DFT results

Compound	Symmetry	Theory	Surface energy [J m⁻²]
(10-16) ordered GaSb0.25As0.75 surface	No. 156	r2SCAN+rVV10	0.8